First-principles data

Crystal; Space group; System; Functional; Remark; Result
IGZO (InGaZnO₄); P2/m; vacant Ga site, Ga and Zn ordered in rows, charge 0, spin 1/2, about C1 symmetry, nucleus: Zn with 5 O at 1.95 to 2.24 Å, 2.94 Å from the atom with the most spin; r²SCAN on HSE06 geometries; the state is in doubt; "quadrupole coupling eQVzz/h of ⁶⁷Zn 18.8 MHz; net spin on the atom (in its Voronoi cell) 0.003 electrons"
B4 zinc oxide; -; Ga atom occupying a Zn lattice site paired with a vacant Zn site, charge +1, spin 1, about Cs symmetry, nucleus: Zn with 4 O at 1.94 to 2.00 Å, 2.0 Å from the atom with the most spin, mean of 2 alike, the higher in isotropic coupling's size of 2 such; HSE06; -; "quadrupole coupling eQVzz/h of ⁶⁷Zn 17.4 MHz; field-gradient asymmetry η 0.26; net spin on the atom (in its Voronoi cell) 0.006 electrons; net s spin on the atom (in its PAW sphere) -0.005 electrons; net p spin on the atom (in its PAW sphere) -0.006 electrons; net d spin on the atom (in its PAW sphere) 0.017 electrons"